Computed values

amorphous SiO$_2$ surface model (OH coverage = 4.1 nm⁻²), band of the rock of CH2 bonded to C and N (mixed with the rock of CH3 bonded to C; rock of CH3 bonded to N; the higher in wavenumber of 2 such; one mode per cell) at the reacting site before the step O-H* + (O)2Hf(NEtMe)2* → (O)3Hf(NEtMe)* + HNEtMe (earlier: Hf(NEtMe)4 binds at O-H and loses NEtMe as HNEtMe, then the grafted group loses NEtMe as HNEtMe to another O-H), 1.5 nm² cell
functional: DFT (PBEsol)
remark: not checked against measurements; one small patch, and a learned potential made the glass; rough, from few k-points
integrated IR absorption intensity per cell, summed over both in-plane polarisations: 2.1 km/mol